Formula  Space group  Theory  Volume per atom [Å3/atom]
AlCl4  No. 2  r2SCAN+rVV10  27
F7HgPu2  No. 2  r2SCAN+U  19
Cr2GeO6Zn  No. 146  r2SCAN+U  10
AgBi5Te8  No. 216  r2SCAN+rVV10  38
Br5CdLiTl2  No. 36  r2SCAN+rVV10  30
InNi2Np2  No. 127  DFT (r2SCAN)  20
CaMnO6Te  No. 163  r2SCAN+U  12
Er2K2PaS6  No. 12  r2SCAN+rVV10  28